Simulation summary

## clean Mo(110), reaction MoCl5 → MoCl4* + Cl* (dissociative adsorption), cell cross-section 1.12 nm² parallel to the surface
r²SCAN+rVV10 results
remark: not checked against measurements; other bonds change too
reaction energy relative to the separated reactants: -7.75 eV

## the reaction CH2CCC* → CHCCC* + H* on Ru(0001)
optB88-vdW//rev-vdW-DF2 results
remark: not checked against measurements
ΔE_r (each adsorbed species calculated separately): -0.02 eV